First-principles data

defect complex of N_O and H near the interface of amorphous HfO2 on amorphous In2O3 (0.6 angstroms inside the In2O3 (amorphous) from interface 1) was studied in HSE06 (remark: one site in one model; includes a wider rearrangement of the stack; a lower state of another sort isn't counted; the passivant doesn't stay bonded at the defect; an unsure charge correction; its depth differs with its charge; not checked against measurements), where its binding energy (positive if bound) relative to interstitial H 4.9 Å into the amorphous In2O3, Fermi level at the VBM of amorphous In2O3 equals -0.44 eV and its hydrogen binding energy with respect to interstitial H 4.9 Å into amorphous In2O3 (positive = bound), Fermi level in the middle of the amorphous In2O3 band gap equals -0.44 eV.